Calculated properties

With HSE06 + SOC, we obtain for Si2BP (I-42d) an intrinsic S at T = 600 K (DOS scattering model) of -258 μV K⁻¹ and an intrinsic S at T = 900 K (DOS scattering model) of -185 μV K⁻¹.
With r2SCAN + SOC, we obtain for CdIn4P4Se (R3m) (remark: The undoped crystal's own electrons and holes change the coefficient by 10 μV/K or more up to 10¹⁸ per cm³ at 900 K, and the second set's often at heavier doping and lower temperature too. Those values hang on the gap, and on giving electrons and holes the same relaxation time. r2SCAN usually makes a gap too narrow. HSE06 gives these bands a gap of 1.24 eV) an intrinsic S at T = 600 K (DOS scattering model) of -730 μV K⁻¹ and an intrinsic S at T = 900 K (DOS scattering model) of -478 μV K⁻¹.
With HSE06 + SOC, we obtain for weberite-type Ag2Te2O7 an intrinsic S at T = 600 K (DOS scattering model) of -528 μV K⁻¹ and an intrinsic S at T = 900 K (DOS scattering model) of -352 μV K⁻¹.
With HSE06 + SOC, we obtain for Ba3Al2P4 (C2/c) an intrinsic S at T = 900 K (DOS scattering model) of 258 μV K⁻¹.
With HSE06 + SOC, we obtain for KCu3Se2 (C2/m) an intrinsic S at T = 600 K (DOS scattering model) of -826 μV K⁻¹ and an intrinsic S at T = 900 K (DOS scattering model) of -552 μV K⁻¹.
Calculations on Ag3SbS4 (I-42m) with HSE06 + SOC yield an intrinsic S at T = 600 K (DOS scattering model) of -958 μV K⁻¹ and an intrinsic S at T = 900 K (DOS scattering model) of -622 μV K⁻¹.
With r2SCAN + SOC, we obtain for Rh(SO4)F (P-1) (remark: The undoped crystal's own electrons and holes change the coefficient by 10 μV/K or more up to 10¹⁸ per cm³ at 900 K, and the second set's often at heavier doping and lower temperature too. Those values hang on the gap, and on giving electrons and holes the same relaxation time. r2SCAN usually makes a gap too narrow. HSE06 gives these bands a gap of 3.23 eV) an intrinsic S at T = 900 K (DOS scattering model) of -598 μV K⁻¹.
With r2SCAN + SOC, we obtain for hexagonal sodium bismuthide (P63/mmc) (remark: The undoped crystal's own electrons and holes change the coefficient by 10 μV/K or more up to 10¹⁹ per cm³ at 300 K, up to 10²⁰ at 600 K and up to 10²⁰ at 900 K, and the second set's often at heavier doping and lower temperature too. Those values, of which some even have their sign reversed, hang on the gap, and on giving electrons and holes the same relaxation time. r2SCAN can close a real gap. HSE06 gives these bands a gap of 0.02 eV) an intrinsic S at T = 300 K (DOS scattering model) of -81 μV K⁻¹, an intrinsic S at T = 600 K (DOS scattering model) of -57 μV K⁻¹ and an intrinsic S at T = 900 K (DOS scattering model) of -50 μV K⁻¹.
With r2SCAN + SOC, we obtain for SbAsS3 (Pnma) an intrinsic S at T = 900 K (DOS scattering model) of -701 μV K⁻¹.
Calculations on BaCdGe (P63/mmc) with HSE06 + SOC yield an intrinsic S at T = 300 K (DOS scattering model) of 78 μV K⁻¹, an intrinsic S at T = 600 K (DOS scattering model) of 77 μV K⁻¹ and an intrinsic S at T = 900 K (DOS scattering model) of 69 μV K⁻¹.
With r2SCAN + SOC, we obtain for HfAl4C4 (P-3m1) (remark: The undoped crystal's own electrons and holes change the coefficient by 10 μV/K or more up to 10²¹ per cm³ at 300 K, up to 10²¹ at 600 K and up to 10²¹ at 900 K, and the second set's often at heavier doping and lower temperature too. Those values, of which some even have their sign reversed, hang on the overlap, and on giving electrons and holes the same relaxation time. r2SCAN can close a real gap. HSE06 gives these bands no gap) an intrinsic S at T = 300 K (DOS scattering model) of -38 μV K⁻¹, an intrinsic S at T = 600 K (DOS scattering model) of -82 μV K⁻¹ and an intrinsic S at T = 900 K (DOS scattering model) of -95 μV K⁻¹.
Calculations on K2AuP (Cmcm) with HSE06 + SOC yield an intrinsic S at T = 900 K (DOS scattering model) of -785 μV K⁻¹.
Calculations on SrTeSe2 (Pm) with r2SCAN + SOC (remark: The undoped crystal's own electrons and holes change the coefficient by 10 μV/K or more up to 10¹⁸ per cm³ at 600 K and up to 10¹⁹ at 900 K, and the second set's often at heavier doping and lower temperature too. Those values, of which some even have their sign reversed, hang on the gap, and on giving electrons and holes the same relaxation time. r2SCAN usually makes a gap too narrow. HSE06 gives these bands a gap of 0.78 eV) yield an intrinsic S at T = 300 K (DOS scattering model) of -594 μV K⁻¹, an intrinsic S at T = 600 K (DOS scattering model) of -318 μV K⁻¹ and an intrinsic S at T = 900 K (DOS scattering model) of -232 μV K⁻¹.
With HSE06 + SOC, we obtain for MgZn2P2 (P-3m1) an intrinsic S at T = 600 K (DOS scattering model) of -790 μV K⁻¹ and an intrinsic S at T = 900 K (DOS scattering model) of -517 μV K⁻¹.
With r2SCAN + SOC, we obtain for Bi2TeS5 (Cmcm) (remark: The undoped crystal's own electrons and holes change the coefficient by 10 μV/K or more up to 10¹⁹ per cm³ at 600 K and up to 10²⁰ at 900 K, and the second set's often at heavier doping and lower temperature too. Those values, of which some even have their sign reversed, hang on the gap, and on giving electrons and holes the same relaxation time. r2SCAN usually makes a gap too narrow. HSE06 gives these bands a gap of 0.59 eV) an intrinsic S at T = 300 K (DOS scattering model) of -623 μV K⁻¹, an intrinsic S at T = 600 K (DOS scattering model) of -374 μV K⁻¹ and an intrinsic S at T = 900 K (DOS scattering model) of -272 μV K⁻¹.
Calculations on SrIrP (P213) with r2SCAN + SOC (remark: The undoped crystal's own electrons and holes change the coefficient by 10 μV/K or more up to 10²¹ per cm³ at 300 K, up to 10²¹ at 600 K and up to 10²¹ at 900 K, and the second set's often at heavier doping and lower temperature too. Those values hang on the overlap, and on giving electrons and holes the same relaxation time. r2SCAN can close a real gap. HSE06 gives these bands no gap) yield an intrinsic S at T = 300 K (DOS scattering model) of -9 μV K⁻¹, an intrinsic S at T = 600 K (DOS scattering model) of -17 μV K⁻¹ and an intrinsic S at T = 900 K (DOS scattering model) of -21 μV K⁻¹.